{"compound": "dissociation of adsorbed SiH₄ into adsorbed SiH₃ and H on the Si-terminated C54-TiSi₂(111) surface precovered with 10.3 CH₃/nm²", "system": "periodic surface cell of 1.36 square nanometres", "method": "harmonic transition-state theory on optB88-vdW//rev-vdW-DF2", "remark": "the same calculation in rev-vdW-DF2 missed its lab check on clean surfaces' barriers; the surface itself rearranges; the layer has a lower arrangement that the search missed; may include a further rebuilding of the surface", "log10 of the forward rate constant in s⁻¹ at 200 °C": -0.4, "log10 of the forward rate constant in s⁻¹ at 300 °C": 1.4, "log10 of the forward rate constant in s⁻¹ at 400 °C": 2.6}
{"compound": "clean GaAs(110) surface", "system": "surface Ga atom (bonded to 3 As, and to F of the adsorbate; 0.2 Å below the adsorbate-free surface's top heavy atom) beside reacted F2 (split into F (on As) and F (on Ga)), θ = 0.74 nm⁻²", "method": "r²SCAN ΔSCF on r²SCAN+rVV10 geometries", "remark": "its lab check passed, but had no case like this; other products may be lower", "Ga 2p3/2 chemical shift referenced to the substrate's own Ga 2p3/2 line [eV]": -0.04, "initial-state contribution to the Ga 2p3/2 core-level shift relative to the substrate peak [eV]": -0.60, "final-state contribution to the Ga 2p3/2 core-level shift relative to the substrate peak [eV]": 0.56}
{"compound": "substitutional N on an O site near the amorphous Al₂O₃/amorphous InGaZnO₄ interface", "system": "interface 2, depth 6.6 Å into a-InGaZnO₄, CN(Ga) = 2, CN(In) = 1, CN(Zn) = 1", "method": "HSE06 hybrid DFT", "remark": "one site in one model; this method missed its lab check", "one third of the trace of the 14N hyperfine tensor A, atom with the most spin, charge state +3 [MHz]": 15.3}
{"compound": "interfacial Mo in the Rh(111)/N-TaN(0001) coincidence interface (N-terminated TaN, WC structure type)", "system": "1 solute per 1.00 nm², 16:13 surface unit cell match, twist angle 13.9°, TaN strain 1.5% and 1.5%", "method": "GGA-PBEsol", "remark": "the same calculation in r2SCAN missed its lab check; an idealized interface, with no sites tried inside the TaN; the fracture surfaces are metastable", "solute-induced change in the work of separation per solute atom in the Rice-Wang model, solute on the Rh side after fracture (negative = embrittling) [eV]": 0.18}
{"compound": "single molybdenum adatom on Ru(0001) whose surface layer is a quarter Mg", "method": "transition-state theory on r²SCAN+rVV10 with PBEsol's prefactor", "remark": "not checked against measurements; the program warned about an electronic state; the slab's magnetism may be an artefact; the added element's arrangement is assumed", "rate constant k_hop(25 °C) per path, easiest direction [s⁻¹]": 4.9e-29, "rate constant k_hop(100 °C) per path, easiest direction [s⁻¹]": 8.3e-21}
{"compound": "am-Ga₂O₃", "system": "O atom (bonded to 3 Ga; 2.48 Å from the defect) at interstitial H (charge +1; as a hydroxyl; nearest metals Ga at 2.3 Å, Ga at 2.6 Å, Ga at 2.7 Å, Ga at 2.7 Å and Ga at 2.9 Å)", "method": "r2SCAN meta-GGA", "remark": "such values missed their lab check; a learned potential made the glass", "C_Q(¹⁷O) [MHz]": 4.54, "EFG asymmetry parameter η": 0.76}
{"compound": "amorphous gallium-zinc oxide (1:1 Ga:Zn)", "system": "O atom (bonded to 2 Ga and 1 Zn; 3.05 Å from the defect) at an O vacancy (charge +2; the missing O was bonded to 1 Ga and 2 Zn; nearest metals Ga at 2.3 Å, Zn at 2.4 Å, Zn at 2.9 Å, Ga at 2.9 Å and Ga at 3.1 Å)", "method": "HSE06 on r²SCAN geometries", "remark": "such values missed their lab check; a learned potential made the glass", "C_Q(¹⁷O) [MHz]": 4.51}
{"compound": "Si₀.₅Ge₀.₅(100)-2×1 with one H saturating the dangling bond of each dimer atom", "system": "etch step (*Ge)2(*SiH)Ge• + CF4(g) → (*Ge)2(*SiH)GeF + CF3(g) (the dangling bond taking F from CF4), lateral cell size: 1.22 nm²", "method": "r²SCAN+rVV10", "remark": "its k-points omit Γ, so the gap may be too wide; one random arrangement of the alloy", "calculated band gap of the thin slab before the reaction step, including surface states [eV]": 0.89, "calculated band gap of the thin slab at the transition state, including surface states [eV]": 0.83, "calculated thin-slab band gap including surface states after the reaction step and removal of any gaseous product [eV]": 1.65}
{"compound": "Pca2_1 HfO₂ (010) slab in vacuum (6 cation layers)", "system": "polar axis c, 2×1 cell, bare, doped with 1 Ti for Hf per 53 Å² cell, dopants in the outermost cation layer at the face with the higher vacuum level before doping", "method": "r²SCAN on r²SCAN+rVV10 geometries", "remark": "the same calculation in r2SCAN+rVV10 missed its lab check", "titanium segregation energy E_seg (zero at mid-film, negative = more stable) [eV per Ti]": -0.750}
{"compound": "reaction Ta(NH2)Cp(CO)3* → TaCp(CO)3* + NH2* on N-terminated ε-TaN(10-11)", "method": "harmonic transition-state theory on r²SCAN+rVV10//rev-vdW-DF2", "remark": "the same calculation in rev-vdW-DF2 missed its lab check on barriers", "log10 of the forward rate constant in s⁻¹ at 200 °C": 12.7, "log10 of the forward rate constant in s⁻¹ at 300 °C": 12.7, "log10 of the forward rate constant in s⁻¹ at 400 °C": 12.7, "300 °C reverse rate constant per site at unit coverages, log10(k/s⁻¹)": -4.4}
{"compound": "am-In₂O₃", "system": "O atom (bonded to 4 In; 3.21 Å from the defect) at interstitial H (charge -1; as H on metal; nearest metals In at 1.9 Å, In at 2.0 Å, In at 2.9 Å, In at 3.3 Å and In at 3.4 Å)", "method": "LAK on r²SCAN geometries", "remark": "such values missed their lab check; a learned potential made the glass; the structure isn't a minimum in HSE06; usually not the lowest form at this charge", "C_Q(¹⁷O) [MHz]": -2.26}
{"compound": "amorphous In-Ga-Zn oxide (In:Ga:Zn = 1:1:2)", "system": "Zn atom (neighbours O at 1.94, 1.96 and 1.98 Å; nearest metal Zn at 2.64 Å; 1.86 Å from the defect) with the most spin in its sphere at an O vacancy with one H 2.1 Å away (charge 0; as H on metal; the missing O was bonded to 1 In, 1 Ga and 2 Zn; the metals nearest to the vacant site are Zn at 1.6 Å, Zn at 1.9 Å, In at 2.2 Å, Ga at 3.0 Å and Ga at 3.5 Å)", "method": "HSE06 on r²SCAN geometries", "remark": "not checked against measurements; a learned potential made the glass; it may ionize in a larger cell; the isotropic part lacks core polarization; this form is never the stable one in HSE06", "isotropic ⁶⁷Zn hyperfine coupling constant [MHz]": 261, "smallest-magnitude principal component of the zinc-67 hyperfine interaction [MHz]": 250, "⁶⁷Zn hyperfine principal value (intermediate in magnitude) [MHz]": 251, "zinc-67 principal hyperfine parameter A of largest magnitude [MHz]": 283}